DFT results

r²SCAN on a learned potential's paths predicts that zinc vacancy migration in Rh2Zn5 [R-3m] (path: the easiest that leads in all three directions) has an energy barrier for 3D migration of 0.74 eV.
r²SCAN+rVV10 on a learned potential's paths gives interstitial tellurium diffusion in MgCd7Te8 [F-43m] (path: the easiest that leads in all three directions) an energy barrier for 3D migration of 0.53 eV.
r²SCAN on a learned potential's paths predicts that Ge migration by the interstitial mechanism in CaPtGe2 [Immm] (path: the easiest that leads in all three directions) has an energy barrier for 3D migration of 2.43 eV.
r²SCAN+rVV10 on a learned potential's paths predicts that interstitial tellurium diffusion in MgCdTe2 [Pmc21] (path: the easiest that leads in all three directions) has an energy barrier for 3D migration of 0.52 eV.
r²SCAN on a learned potential's paths gives interstitial boron diffusion in AlB2-type ZrB2 [P6/mmm] (path: the easiest that leads in all three directions) an energy barrier for 3D migration of 1.41 eV.
r²SCAN on a learned potential's paths gives Fe migration by the vacancy mechanism in ScFe4P2 [P42/mnm] (path: the easiest that leads in all three directions) an energy barrier for 3D migration of 1.12 eV.
r²SCAN on a learned potential's paths gives nitrogen vacancy migration in Sc5HfN5 [C2/m] (path: the easiest that leads in all three directions) an energy barrier for 3D migration of 4.39 eV.
r²SCAN on a learned potential's paths gives nitrogen vacancy migration in eta-Ta2N3 [Pnma] (path: the easiest that leads in all three directions) an energy barrier for 3D migration of 2.66 eV.
r²SCAN+U on a learned potential's paths gives strontium vacancy migration in Sr2CoSbO6 [C2/m] (ion charge: 2, path: the easiest that leads in all three directions) an energy barrier for 3D migration of 3.74 eV.
r²SCAN+U on a learned potential's paths gives V migration by the interstitial mechanism in calcite-type VBO3 [R-3c] (charge: 3, path: the easiest that leads in all three directions) an energy barrier for 3D migration of 1.35 eV.